Simulation summary

formula; symmetry; case; theory; remark; result
quasi-skutterudite Ca3Rh4Sn13; -; -; r²SCAN; -; DOS within ~0.4 eV of EF 0.376 states/eV per atom
tetragonal tin lead germanide SnPbGe2; P-4m2, #115; P(Ge), P doping level: 12.5%; AM05; -; DOS within ~0.4 eV of EF 0.187 states/eV per atom
trigonal NbMoCN; P3m1, #156; B(C), site fraction 1/9; GGA-PBEsol; -; DOS within ~0.4 eV of EF 0.338 states/eV per atom
Na2CuTiS4; P-6m2; Cl substituting for S (next to 3 Ti), 25% Cl; DFT-LDA; -; DOS within ~0.4 eV of EF 0.394 states/eV per atom
Nb4MnC2S4; P2/m; -; GGA-PBE; -; "DOS within ~0.4 eV of EF 0.451 states/eV per atom; spin polarization P close to the Fermi level -12.54 %; largest on-site spin moment 1.649 μB"
ScTaNb2Re2; Imm2; -; RPBE; -; DOS within ~0.4 eV of EF 0.542 states/eV per atom
WMo; Amm2; -; r²SCAN; -; DOS within ~0.4 eV of EF 0.504 states/eV per atom
rhombohedral BeGeAs2; R3m, #160; -; DFT-LDA; -; DOS within ~0.4 eV of EF 0.076 states/eV per atom
tungsten (W); -; -; GGA-PBEsol; -; DOS within ~0.4 eV of EF 0.467 states/eV per atom
trigonal titanium cobalt nickel silicide TiCoNiSi6; P3m1, #156; Ga(Si) (next to 3 Co, 1 Ni and 6 Si), Ga doping level: 16.7%; r²SCAN; -; DOS within ~0.4 eV of EF 0.333 states/eV per atom
TaMoS2Se2; P-6m2; neutral Se vacancy, 24-atom cell; PBE+D3(BJ); doubtful; DOS within ~0.4 eV of EF 0.333 states/eV per atom
rhombohedral tantalum niobium carbide TaNbC2; R-3m, #166; -; r²SCAN; -; DOS within ~0.4 eV of EF 0.329 states/eV per atom